HgSnAs₂ (I4̄2d, No. 122), (100) facet by RPBE (remark: relaxed again to a volume 9% larger than its try's) → DFT-RPBE CO adsorption energy -0.03 eV, DFT-RPBE COOH adsorption energy -0.02 eV, E_ads(CO) − E_ads(COOH) (RPBE) -0.01 eV